Simulation summary

| Crystal | Space group | Case | Method | Remark | Result |
|---|---|---|---|---|---|
| ScCoGa | Pnma | - | DFT-r2SCAN | - | mean atomic volume 15.8 Å^3/atom |
| BaMgTe₂ | Pnma | - | r²SCAN+rVV10 | - | magnetic moment per atom 0.00 μB per atom |
| AlCrO₃ | P6₃/mmc | - | DFT-HSE06 | the magnetic order is undecided | largest atom-resolved magnetic moment 2.53 μB; μ_0M_s 0.00 T; energy by which FM order is favored over the best competing order -0.3 meV per magnetic atom |
| Hf₂CuB₃ | P3̄m1 | - | DFT-r2SCAN | - | magnetic moment per atom 0.00 μB per atom |
| ScAuGe | F4̄3m | - | DFT-r2SCAN | - | heat of formation -0.78 eV/atom |
| Ti₄GeSi₇ | P1̄ | - | DFT-r2SCAN | - | magnetic moment per atom 0.00 μB per atom |
| CaSeO₃ | P2₁/c | (100) surface | DFT-r2SCAN | - | surface energy γ 0.26 J/m² |
| Ba2La6Ni8Sn15Sb | Pmm2 | (001) surface, slab: large | DFT-r2SCAN | - | H adsorption energy (r2SCAN) -1.09 eV; r2SCAN-calculated adsorption energy E_ads for CO -2.54 eV; r²SCAN adsorption energy difference ΔE_H − ΔE_CO 1.45 eV |
| Ti₅SiSb₃ | P6₃/mcm | - | DFT-r2SCAN | - | mean atomic volume 17.6 Å^3/atom |
| Nb₄In₂C₃ | P3̄m1 | - | r²SCAN+rVV10 | - | calculated band gap Eg 0.00 eV |
| ZrNbNi₆ | P6̄m2 | - | DFT-r2SCAN | - | G 86 GPa; Young's modulus (Y) 226 GPa |
| CuAl3P2Se2 | P-4m2 | - | DFT-HSE06 | - | heat of formation -0.77 eV/atom |